According to DFT-r2SCAN, AuGaAl [P42/mmc] has a n(Al 3p) per atom summed over filled states of 2.1 and a normalized first moment of the occupied Al 3p projected density of states about EF of -3.99 eV.